First-principles data

Sr$_{3}$SnBr$_{8}$ in C222, orthorhombic; r2SCAN+rVV10; field gradient Vzz (Sn) 1.06 ×10²¹ V/m²; field gradient's asymmetry (Sn) 0.23